DFT results

[DFT-r2SCAN] Ti6In2N(101) surface (No. 139), outermost layer Ti, subsurface Ti2In: tensile surface stress averaged over directions = 1.1 N/m
[DFT-r2SCAN] DyOs2Si2 (I4/mmm), (101) surface, ending in half a plane of Dy over Os: tensile surface stress averaged over directions = 1.1 N/m
[DFT-r2SCAN] YPd (Cmcm), (110) surface, ending in Pd over Y: tensile surface stress averaged over directions = 0.9 N/m
[DFT-r2SCAN] tetragonal zircon BiVO4(100) surface (No. 141), outermost layer O, subsurface BiVO2: tensile surface stress averaged over directions = 0.3 N/m